formula, space group, system, theory, remark, result
Zr₃Ta₂AlC₂, "P3m1, trigonal", "Cd_Al defect, 1 in 4", r2SCAN+SOC, doubtful: it includes the strain energy of another functional's geometry, substitution energy 0.9 eV
CsRbSb₂S₄, "C2, monoclinic", "neutral V_Cs defect, 32-atom cell", LDA, -, calculated maximum bandgap in the neighbourhood of the Fermi energy 1.692 eV; calculated occupied-unoccupied gap 0.000 eV